Calculated properties

- compacted SiO$_{2}$ glass, one H2O molecule, solute at rest in its lowest-energy site in one amorphous cell, centred 2.16 Å from the nearest atom of the solute-free host, minimum solute–host separation r(H–O) = 1.71 Å: r2SCAN+rVV10 (remark: the glass is a bond-switching model) harmonic wavenumber ν̃ of the 7th highest guest mode in a rigid glass matrix 460 cm^-1, harmonic wavenumber ν̃ of the 8th highest guest mode in a rigid glass matrix 300 cm^-1, harmonic wavenumber ν̃ of the 9th highest guest mode in a rigid glass matrix 250 cm^-1
- fluorinated silica glass (SiOF) at 7 at.% F (simulated as Si$_{36}$F$_{8}$O$_{68}$), one Kr atom, transition-state structure in the ring of 7 Si and 7 O forming one cell's limiting constriction, whose centre lies 2.02 Å from the nearest atom of the undistorted network, shortest contact 2.79 Å from guest Kr to host O: r2SCAN+rVV10 (remark: the glass is a bond-switching model) highest harmonic eigenfrequency of the guest with the glass immobilised 170 cm^-1, 2nd highest harmonic frequency from the guest-only partial Hessian 120 cm^-1
- porous organosilicate glass (SiCOH) with two methyl groups to three Si (modelled as Si27C18O45H54), one CO2 molecule, at one cell's bottleneck, centred 2.25 Å from the nearest atom of the undisturbed glass, closest contact O to H 2.63 Å, at the transition state: r2SCAN+rVV10 (remark: the glass is a bond-switching model; the gas only turns or shifts at the saddle; the top is approximate, as no saddle converged) harmonic wavenumber ν̃ of the 7th highest guest mode in a rigid glass matrix 50 cm^-1, harmonic wavenumber ν̃ of the 8th highest guest mode in a rigid glass matrix 50 cm^-1
- hydrogenated amorphous silicon-carbon alloy (a-SiC:H) with 42 at.% H (model composition Si$_{40}$C$_{44}$H$_{60}$), one NO molecule, TS structure at one cell's bottleneck, ring: 9 Si and 9 C, center to nearest atom of undisturbed glass: 1.84 Å, shortest contact: N–H 1.84 Å: r2SCAN+rVV10 (remark: the glass is a bond-switching model; the search can miss sites where the gas takes an electron or reacts; for the intact gas, which may also react with the glass) highest harmonic eigenfrequency of the guest with the glass immobilised 1800 cm^-1, 2nd highest harmonic frequency from the guest-only partial Hessian 390 cm^-1, 3rd highest harmonic frequency of the guest (host atoms fixed) 290 cm^-1, harmonic wavenumber ν̃ of the 4th highest guest mode in a rigid glass matrix 180 cm^-1, harmonic wavenumber ν̃ of the 5th highest guest mode in a rigid glass matrix 170 cm^-1
- vitreous ZrO$_{2}$, one Kr atom, solute at rest in its lowest-energy site in one amorphous cell, centred 1.62 Å from the nearest atom of the solute-free host, minimum solute–host separation r(Kr–O) = 2.70 Å: r2SCAN+rVV10 (remark: a learned potential made the glass; bonds of the glass change) highest harmonic eigenfrequency of the guest with the glass immobilised 200 cm^-1, 2nd highest harmonic frequency from the guest-only partial Hessian 120 cm^-1, 3rd highest harmonic frequency of the guest (host atoms fixed) 110 cm^-1
- hydrogenated amorphous carbon (a-C:H) with 36% H (modelled as C96H54), one Ne atom, at one cell's lowest site, centred 2.61 Å from the nearest atom of the undisturbed glass, closest contact Ne to H 2.61 Å, at rest: r2SCAN+rVV10 (remark: the glass is a bond-switching model) highest harmonic eigenfrequency of the guest with the glass immobilised 70 cm^-1, 2nd highest harmonic frequency from the guest-only partial Hessian 40 cm^-1
- SiCO glass without hydrogen (carbon content 9 at.%, represented by Si$_{42}$C$_{10}$O$_{64}$), one CO2 molecule, at the transition state in the bottleneck of one simulation cell, centered 2.83 Å from the nearest atom of the unperturbed glass, shortest contact C···O 2.84 Å: r2SCAN+rVV10 (remark: the glass is a bond-switching model; for the intact gas, which may also react with the glass; one of the path's saddles is unconfirmed, so the barrier may be too low) highest harmonic eigenfrequency of the guest with the glass immobilised 2410 cm^-1, 2nd highest harmonic frequency from the guest-only partial Hessian 1350 cm^-1, 3rd highest harmonic frequency of the guest (host atoms fixed) 640 cm^-1, harmonic wavenumber ν̃ of the 4th highest guest mode in a rigid glass matrix 640 cm^-1, harmonic wavenumber ν̃ of the 5th highest guest mode in a rigid glass matrix 140 cm^-1, harmonic wavenumber ν̃ of the 6th highest guest mode in a rigid glass matrix 90 cm^-1
- vitreous Ta$_{2}$O$_{5}$, one He atom, transition-state structure in the ring of 5 Ta and 5 O forming one cell's limiting constriction, whose centre lies 1.88 Å from the nearest atom of the undistorted network, shortest contact 2.15 Å from guest He to host O: r2SCAN+rVV10 (remark: a learned potential made the glass) highest harmonic eigenfrequency of the guest with the glass immobilised 670 cm^-1, 2nd highest harmonic frequency from the guest-only partial Hessian 340 cm^-1
- carbon-doped oxide (SiCOH) with one CH3 for every three Si (amorphous Si$_{30}$C$_{10}$O$_{55}$H$_{30}$ model), one NO molecule, at one cell's bottleneck, in a ring of 12 Si and 12 O atoms, centred 1.24 Å from the nearest atom of the undisturbed glass, closest contact O to H 2.21 Å, at the transition state: r2SCAN+rVV10 (remark: the glass is a bond-switching model; the search can miss sites where the gas takes an electron or reacts; the top is approximate, as no saddle converged) highest harmonic eigenfrequency of the guest with the glass immobilised 1960 cm^-1, 2nd highest harmonic frequency from the guest-only partial Hessian 200 cm^-1, 3rd highest harmonic frequency of the guest (host atoms fixed) 160 cm^-1, harmonic wavenumber ν̃ of the 4th highest guest mode in a rigid glass matrix 150 cm^-1, harmonic wavenumber ν̃ of the 5th highest guest mode in a rigid glass matrix 120 cm^-1
- amorphous Si:H at 10 at.% H concentration (cell composition H$_{12}$Si$_{108}$), one Ar atom, migration bottleneck of one amorphous cell, 16 Si in the ring, nearest atom of the unperturbed glass 1.36 Å from the centre, shortest contact Ar···H = 2.23 Å, at the saddle point: r2SCAN+rVV10 (remark: a learned potential made the glass) highest harmonic eigenfrequency of the guest with the glass immobilised 240 cm^-1, 2nd highest harmonic frequency from the guest-only partial Hessian 160 cm^-1
- vitreous HfSiO$_{4}$, one H2O molecule, TS at one cell's bottleneck, 2 Hf/5 Si/7 O ring, center 1.46 Å from nearest undisplaced glass atom, min. contact H–O 1.60 Å: r2SCAN+rVV10 (remark: a learned potential made the glass; for the intact gas, which may also react with the glass; a lower path may be missing) harmonic wavenumber ν̃ of the 7th highest guest mode in a rigid glass matrix 360 cm^-1, harmonic wavenumber ν̃ of the 8th highest guest mode in a rigid glass matrix 300 cm^-1
- amorphous SiBCN with 8% H (modelled as Si28B24N54C8H10), one CO2 molecule, at one cell's lowest site, centred 2.78 Å from the nearest atom of the undisturbed glass, closest contact O to H 2.41 Å, at rest: r2SCAN+rVV10 (remark: the glass is a bond-switching model; for the intact gas, which may also react with the glass) highest harmonic eigenfrequency of the guest with the glass immobilised 2400 cm^-1, 2nd highest harmonic frequency from the guest-only partial Hessian 1350 cm^-1, 3rd highest harmonic frequency of the guest (host atoms fixed) 640 cm^-1, harmonic wavenumber ν̃ of the 4th highest guest mode in a rigid glass matrix 630 cm^-1, harmonic wavenumber ν̃ of the 5th highest guest mode in a rigid glass matrix 80 cm^-1, harmonic wavenumber ν̃ of the 6th highest guest mode in a rigid glass matrix 70 cm^-1
- amorphous InGaZnO4, one H2 molecule, at one cell's lowest site, centred 2.04 Å from the nearest atom of the undisturbed glass, closest contact H to O 1.99 Å, at rest: r2SCAN+rVV10 (remark: a learned potential made the glass; bonds of the glass change; for the intact gas, which may also react with the glass) highest harmonic eigenfrequency of the guest with the glass immobilised 3980 cm^-1, 2nd highest harmonic frequency from the guest-only partial Hessian 910 cm^-1, 3rd highest harmonic frequency of the guest (host atoms fixed) 730 cm^-1, harmonic wavenumber ν̃ of the 4th highest guest mode in a rigid glass matrix 680 cm^-1, harmonic wavenumber ν̃ of the 5th highest guest mode in a rigid glass matrix 540 cm^-1, harmonic wavenumber ν̃ of the 6th highest guest mode in a rigid glass matrix 330 cm^-1
- vitreous Al$_{2}$SiO$_{5}$, one H2O molecule, TS at one cell's bottleneck, 4 Al/2 Si/6 O ring, center 1.58 Å from nearest undisplaced glass atom, min. contact H–O 1.35 Å: r2SCAN+rVV10 (remark: a learned potential made the glass; for the intact gas, which may also react with the glass; a lower path may be missing) harmonic wavenumber ν̃ of the 7th highest guest mode in a rigid glass matrix 470 cm^-1, harmonic wavenumber ν̃ of the 8th highest guest mode in a rigid glass matrix 390 cm^-1
- amorphous Ta3N5, one H2O molecule, at one cell's lowest site, centred 2.05 Å from the nearest atom of the undisturbed glass, closest contact H to N 1.62 Å, at rest: r2SCAN+rVV10 (remark: a learned potential made the glass; bonds of the glass change; for the intact gas, which may also react with the glass) harmonic wavenumber ν̃ of the 7th highest guest mode in a rigid glass matrix 470 cm^-1, harmonic wavenumber ν̃ of the 8th highest guest mode in a rigid glass matrix 310 cm^-1, harmonic wavenumber ν̃ of the 9th highest guest mode in a rigid glass matrix 290 cm^-1
- vitreous Si$_{4}$O$_{5}$N$_{2}$, one CO2 molecule, solute at rest in its lowest-energy site in one amorphous cell, centred 2.87 Å from the nearest atom of the solute-free host, minimum solute–host separation r(C–O) = 2.86 Å: r2SCAN+rVV10 (remark: a learned potential made the glass; for the intact gas, which may also react with the glass) highest harmonic eigenfrequency of the guest with the glass immobilised 2400 cm^-1, 2nd highest harmonic frequency from the guest-only partial Hessian 1350 cm^-1, 3rd highest harmonic frequency of the guest (host atoms fixed) 640 cm^-1, harmonic wavenumber ν̃ of the 4th highest guest mode in a rigid glass matrix 630 cm^-1, harmonic wavenumber ν̃ of the 5th highest guest mode in a rigid glass matrix 140 cm^-1, harmonic wavenumber ν̃ of the 6th highest guest mode in a rigid glass matrix 110 cm^-1
- hydrogenated amorphous silicon carbonitride (a-SiCN:H, 21 at.% H, Si$_{46}$N$_{32}$C$_{26}$H$_{28}$ cell), one Xe atom, solute at rest in its lowest-energy site in one amorphous cell, centred 1.7 Å from the nearest atom of the solute-free host, minimum solute–host separation r(Xe–H) = 2.56 Å: r2SCAN+rVV10 (remark: the glass is a bond-switching model; bonds of the glass change; counted from a lower form of the glass) highest harmonic eigenfrequency of the guest with the glass immobilised 80 cm^-1, 2nd highest harmonic frequency from the guest-only partial Hessian 70 cm^-1, 3rd highest harmonic frequency of the guest (host atoms fixed) 30 cm^-1
- amorphous SiO$_{2}$ (OH/Si = 1/6, modeled as Si$_{36}$O$_{75}$H$_{6}$), one NH3 molecule, solute at rest in its lowest-energy site in one amorphous cell, centred 2.26 Å from the nearest atom of the solute-free host, minimum solute–host separation r(N–H) = 1.55 Å: r2SCAN+rVV10 (remark: the glass is a bond-switching model) harmonic wavenumber ν̃ of the 7th highest guest mode in a rigid glass matrix 560 cm^-1, harmonic wavenumber ν̃ of the 8th highest guest mode in a rigid glass matrix 520 cm^-1, harmonic wavenumber ν̃ of the 9th highest guest mode in a rigid glass matrix 280 cm^-1, harmonic wavenumber ν̃ of the 10th highest guest mode in a rigid glass matrix 150 cm^-1, harmonic wavenumber ν̃ of the 11th highest guest mode in a rigid glass matrix 150 cm^-1
- hydrogenated amorphous silicon carbonitride (SiCN:H) with 39% H (modelled as Si36N22C28H54), one Ne atom, at one cell's lowest site, centred 2.41 Å from the nearest atom of the undisturbed glass, closest contact Ne to H 2.54 Å, at rest: r2SCAN+rVV10 (remark: the glass is a bond-switching model) highest harmonic eigenfrequency of the guest with the glass immobilised 80 cm^-1, 2nd highest harmonic frequency from the guest-only partial Hessian 50 cm^-1, 3rd highest harmonic frequency of the guest (host atoms fixed) 50 cm^-1
- P-doped amorphous SiO2 (PSG) with eight Si atoms for every P atom (simulation cell Si$_{32}$P$_{4}$O$_{74}$), one CO molecule, solute at rest in its lowest-energy site in one amorphous cell, centred 2.93 Å from the nearest atom of the solute-free host, minimum solute–host separation r(C–O) = 2.82 Å: r2SCAN+rVV10 (remark: the glass is a bond-switching model) highest harmonic eigenfrequency of the guest with the glass immobilised 2180 cm^-1, 2nd highest harmonic frequency from the guest-only partial Hessian 200 cm^-1, 3rd highest harmonic frequency of the guest (host atoms fixed) 150 cm^-1, harmonic wavenumber ν̃ of the 4th highest guest mode in a rigid glass matrix 120 cm^-1, harmonic wavenumber ν̃ of the 5th highest guest mode in a rigid glass matrix 100 cm^-1, harmonic wavenumber ν̃ of the 6th highest guest mode in a rigid glass matrix 60 cm^-1
- vitreous Si$_{2}$N$_{2}$O, one Kr atom, at one cell's bottleneck, in a ring of 5 Si, 4 N and 1 O atoms, centred 2.04 Å from the nearest atom of the undisturbed glass, closest contact Kr to Si 2.46 Å, at the transition state: r2SCAN+rVV10 (remark: a learned potential made the glass) highest harmonic eigenfrequency of the guest with the glass immobilised 280 cm^-1, 2nd highest harmonic frequency from the guest-only partial Hessian 230 cm^-1
- amorphous Si$_{44}$N$_{62}$H$_{26}$ (a model of SiN:H at 20 at.% H concentration), one CO molecule, solute at rest in its lowest-energy site in one amorphous cell, centred 2.07 Å from the nearest atom of the solute-free host, minimum solute–host separation r(C–H) = 2.00 Å: r2SCAN+rVV10 (remark: the glass is a bond-switching model; for the intact gas, which may also react with the glass) highest harmonic eigenfrequency of the guest with the glass immobilised 2130 cm^-1, 2nd highest harmonic frequency from the guest-only partial Hessian 280 cm^-1, 3rd highest harmonic frequency of the guest (host atoms fixed) 210 cm^-1, harmonic wavenumber ν̃ of the 4th highest guest mode in a rigid glass matrix 190 cm^-1, harmonic wavenumber ν̃ of the 5th highest guest mode in a rigid glass matrix 150 cm^-1, harmonic wavenumber ν̃ of the 6th highest guest mode in a rigid glass matrix 80 cm^-1
- borophosphosilicate glass (Si$_{28}$B$_{6}$P$_{4}$O$_{75}$, B:P:Si = 3:2:14), one NH3 molecule, solute at rest in its lowest-energy site in one amorphous cell, centred 2.2 Å from the nearest atom of the solute-free host, minimum solute–host separation r(N–B) = 1.69 Å: r2SCAN+rVV10 (remark: the glass is a bond-switching model; a structure isn't fully relaxed) highest harmonic eigenfrequency of the guest with the glass immobilised 3500 cm^-1, 2nd highest harmonic frequency from the guest-only partial Hessian 3460 cm^-1, 3rd highest harmonic frequency of the guest (host atoms fixed) 3380 cm^-1, harmonic wavenumber ν̃ of the 4th highest guest mode in a rigid glass matrix 1640 cm^-1, harmonic wavenumber ν̃ of the 5th highest guest mode in a rigid glass matrix 1620 cm^-1, harmonic wavenumber ν̃ of the 6th highest guest mode in a rigid glass matrix 1360 cm^-1
- vitreous TiO$_{2}$, one He atom, solute at rest in its lowest-energy site in one amorphous cell, centred 2.58 Å from the nearest atom of the solute-free host, minimum solute–host separation r(He–O) = 2.62 Å: r2SCAN+rVV10 (remark: a learned potential made the glass) highest harmonic eigenfrequency of the guest with the glass immobilised 250 cm^-1, 2nd highest harmonic frequency from the guest-only partial Hessian 230 cm^-1, 3rd highest harmonic frequency of the guest (host atoms fixed) 80 cm^-1
- amorphous HfO2, one Kr atom, at one cell's bottleneck, in a ring of 6 Hf and 6 O atoms, centred 0.51 Å from the nearest atom of the undisturbed glass, closest contact Kr to Hf 2.55 Å, at the transition state: r2SCAN+rVV10 (remark: a learned potential made the glass; bonds of the glass change; one of the path's saddles is unconfirmed, so the barrier may be too low; a lower path may be missing) highest harmonic eigenfrequency of the guest with the glass immobilised 270 cm^-1, 2nd highest harmonic frequency from the guest-only partial Hessian 160 cm^-1
- a-SiOCN containing 11 at.% H (Si$_{40}$O$_{40}$N$_{18}$C$_{10}$H$_{14}$ cell), one HF molecule, at one cell's bottleneck, in a ring of 12 Si, 1 C, 5 N and 6 O atoms, centred 2.33 Å from the nearest atom of the undisturbed glass, closest contact H to H 1.78 Å, at the transition state: r2SCAN+rVV10 (remark: the glass is a bond-switching model; for the intact gas, which may also react with the glass; one of the path's saddles is unconfirmed, so the barrier may be too low) highest harmonic eigenfrequency of the guest with the glass immobilised 3900 cm^-1, 2nd highest harmonic frequency from the guest-only partial Hessian 420 cm^-1, 3rd highest harmonic frequency of the guest (host atoms fixed) 170 cm^-1, harmonic wavenumber ν̃ of the 4th highest guest mode in a rigid glass matrix 90 cm^-1, harmonic wavenumber ν̃ of the 5th highest guest mode in a rigid glass matrix 70 cm^-1